* CaCl2F8 in C2/c: r2SCAN volume 15.0 Å³/atom